r2SCAN+rVV10 run on Li3InGa2O6 in C2/m, no. 12 finished: enthalpy of formation = -2.13 eV/atom
r2SCAN meta-GGA run on Mg31Zn8RuO40 in P4/mmm, no. 123 finished: compression modulus = 174 GPa
r2SCAN meta-GGA run on Li4Zn3S5 in I-4m2, no. 119, (001) facet finished: IP = 6.13 eV
r2SCAN meta-GGA run on Ba2NiGe2 in P-1, no. 2 finished: shear modulus G = 16 GPa, E-modulus = 41 GPa